Crystal & Symmetry & Method & Calculated direct gap E$_{g}$,dir [eV] \\
\hline
CsRbTiCl6 & F-43m & HSE06 & 3.611 \\